r2SCAN predicts that the (100) face of Na2WO4 [Fd-3m, no. 227] (alternative termination) (remark: may be polar) has a surface energy σ of 1.4 J/m².

r2SCAN predicts that the (100) surface of CoRuSiP [Pmn21] (no spin) has a surface energy σ of 2.1 J/m².

r2SCAN predicts that the (101) face of HfSiAs [Pnma, no. 62] has a surface energy σ of 1.2 J/m².

r2SCAN gives the (210) face of Sr7Sn23Sb2O32 [P1, no. 1] a surface energy σ of 0.4 J/m².

r2SCAN predicts that the (114) face of Ta2NbW4Re2 [I4/mmm, no. 139] has a surface energy σ of 3.7 J/m².

r2SCAN gives the (0001) face of CaHf6C5Bi2 [R-3m, no. 166] a surface energy σ of 0.1 J/m².

r2SCAN gives the (23-1) face of In14AlSb3As12 [P1, no. 1] a surface energy σ of 0.6 J/m².

r2SCAN gives the (001) face of Ni3B [Pnma, no. 62] (spin polarization neglected) a surface energy σ of 2.5 J/m².